{"compound": "bare W(110) versus amorphous SiO2 with 4.1 OH per nm²", "system": "initial uptake of bis(cyclopentadienyl)dimethylhafnium after the inhibitor butanal (100 Pa; a full layer wherever it stays), precursor at 10 Pa", "method": "transition-state theory on optB88-vdW//r2SCAN+rVV10 (no better than guessing on published processes)", "remark": "r2SCAN+rVV10 missed its lab check on sticking probabilities; first steps on ideal surfaces, not a film's selectivity; one patch of a glass that a learned potential made; the limits are for a further step that takes 1 s or no time; the slab has a lower form; this approach missed its lab check on selectivity; uptake on W(110) is rough", "lower limit of log10 of the uptake rate on W(110) over that on SiO2 (350 °C)": -5.5, "upper limit of log10 of the uptake rate on W(110) over that on SiO2 (350 °C)": -4.0}